DFT results

Compound	Symmetry	Functional	Remark	Result
Ta₃Mn₃Ir₃Al₂Tl	Imm2, no. 44	PET-OMat-S (machine-learned potential)	without LO-TO splitting	top zone-centre optical mode 315 cm⁻¹
LaInCu₂O₄	P3̄m1, no. 164	LDA+U	-	volume 15.5 Å^3/atom